DFT results

DFT-PBEsol run on Ni4SiGe3 (space group Pm) finished: lattice parameter a = 5.249 Å, b-axis lattice constant = 3.433 Å, unit-cell parameter c = 5.679 Å, density = 7.799 g/cm3, ⟨dNN⟩ = 2.309 Å, angle β between the conventional lattice vectors a and c = 90.04 degrees
revPBE run on TaNb3P4 (space group Imm2) finished: formation energy from the elements = -0.98 eV per atom